DFT results

* Sr2CuSO2 (Immm): vdW-DF-C09 (remark: doubtful: the cell and its end members may not have kept one structure) formation energy referenced to the Immm phases of Sr2CuO3 and Sr2CuS3 247.9 meV per atom
* Sr2CuS2O (Immm): MS-PBEl (remark: doubtful: it includes the strain energy of another functional's geometry) formation energy referenced to the Immm phases of Sr2CuO3 and Sr2CuS3 49.22 meV per atom